Simulation summary

At the transition-state theory on r2SCAN+rVV10 level, the etch step (*N)2SiF2 + H2O(g) → (*N)SiF2(OH) + *NH (H2O breaking the Si-N back bond; once the site has reacted with 1 HF; the site also has a dative bond to *NH2) on OH/NH-terminated β-Si₃N₄(0001) (6.0 OH/nm², 6.0 NH/nm²) (1.50 nm² cell) (remark: this method missed its lab check on barriers; the surface is metastable, as it has a lower form) shows a log10 of the reaction rate per free site in s⁻¹ from the gas phase at 1 Torr and 250 °C of -0.2, a log10 of the reaction rate per free site in s⁻¹ from the gas phase at 1 Torr and 600 °C of 0.5, a log10 of the rate constant in s⁻¹ for reaction from the adsorbed state at 25 °C of -3.7, a log10 of the rate constant in s⁻¹ for reaction from the adsorbed state at 250 °C of 3.0 and a log10 of the rate constant in s⁻¹ for reaction from the adsorbed state at 600 °C of 6.6. According to transition-state theory on HSE06-D3(BJ)//r2SCAN+rVV10, the etch step (*CH2)(*O)2SiF + HCl(g) → (*O)2SiClF + *CH3 (HCl breaking the Si-C back bond; CH2 in place of one of the site's O neighbours) on silanol-terminated alpha-cristobalite SiO₂ (101) surface, 4.9 OH nm⁻², all single silanols (1.63 nm² cell) (remark: r2SCAN+rVV10 missed its lab check on barriers) has a log10 of the reaction rate per free site (s⁻¹) from the gas at 1 Torr and 25 °C of -30.4, a log10 of the reaction rate per free site (s⁻¹) from the gas at 1 Torr and 250 °C of -16.2, a log10 of the reaction rate per free site (s⁻¹) from the gas at 1 Torr and 600 °C of -8.6, a log10 of the rate constant (s⁻¹) from the adsorbed state at 25 °C of -28.1, a log10 of the rate constant (s⁻¹) from the adsorbed state at 250 °C of -10.8 and a log10 of the rate constant (s⁻¹) from the adsorbed state at 600 °C of -1.6. According to transition-state theory on HSE06-D3(BJ)//r2SCAN+rVV10, the etch step (*Si)SiH2F + HF(g) → *SiH + SiH2F2(g) (HF breaking the last Si-Si back bond) on Si(111), with one H on each top Si atom (1.15 nm² cell) (remark: r2SCAN+rVV10 missed its lab check on barriers) has a log10 of the reaction rate per free site (s⁻¹) from the gas at 1 Torr and 25 °C of -18.0, a log10 of the reaction rate per free site (s⁻¹) from the gas at 1 Torr and 250 °C of -9.3, a log10 of the reaction rate per free site (s⁻¹) from the gas at 1 Torr and 600 °C of -4.5, a log10 of the rate constant (s⁻¹) from the adsorbed state at 25 °C of -12.8 and a log10 of the rate constant (s⁻¹) from the adsorbed state at 250 °C of -2.4. At the transition-state theory on rev-vdW-DF2//r2SCAN+rVV10 level, the etch step (*Ge)2(*GeH)GeH + HBr(g) → (*Ge)2GeHBr + *GeH2 (HBr breaking the Ge-Ge dimer bond) on Ge(100)-(2×1), with one H on each dimer atom (1.28 nm² cell) (remark: r2SCAN+rVV10 missed its lab check on barriers; a lower path may exist) shows a log10 of the reaction rate per free site in s⁻¹ from the gas phase at 1 Torr and 25 °C of -11.5, a log10 of the reaction rate per free site in s⁻¹ from the gas phase at 1 Torr and 250 °C of -5.2, a log10 of the reaction rate per free site in s⁻¹ from the gas phase at 1 Torr and 600 °C of -1.7, a log10 of the rate constant in s⁻¹ for reaction from the adsorbed state at 25 °C of -4.7 and a log10 of the rate constant in s⁻¹ for reaction from the adsorbed state at 250 °C of 2.5.